Computed values

ωB97M-V/C-PCM//B3LYP-D4 with no outer waters run on reaction [Ni(H2O)6]²⁺ + CH4N2S ⇌ [Ni(CH4N2S)(H2O)5]²⁺ + H2O in aqueous solution, ligand, in any protonation state: thiourea (remark: the same calculation in ωB97M-V/SMD missed its lab check) finished: log10 of the binding constant at 25 °C = 0.7
ωB97M-V/SMD//B3LYP-D4 with no outer waters run on aqueous equilibrium [La(H2O)9]³⁺ + Cl⁻ ⇌ [LaCl(H2O)7]²⁺ + 2 H2O (remark: this method missed its lab check; the method's mean absolute error on like measurements is 8.1 log units) finished: log10 of the binding constant at 25 °C = 4.0, standard Gibbs energy of reaction at 25 °C = -22.7 kJ/mol
ωB97M-V/C-PCM//B3LYP-D4 with no outer waters run on reaction [Co(H2O)6]²⁺ + C3H4N2 ⇌ [Co(C3H4N2)(H2O)5]²⁺ + H2O in aqueous solution, ligand, in any protonation state: imidazole (remark: the same calculation in ωB97M-V/SMD missed its lab check) finished: log10 of the binding constant at 25 °C = 4.6
r²SCAN-D4/SMD//B3LYP-D4 with no outer waters run on the aqueous equilibrium [Cu(H2O)4]⁺ + C2H7NO ⇌ [Cu(C2H7NO)(H2O)2]⁺ + 2 H2O, ligand, in any protonation state: ethanolamine (remark: the same calculation in ωB97M-V/SMD missed its lab check; the method's mean absolute error on like measurements is 8.8 log units) finished: log10 of the binding constant at 25 °C = 8.5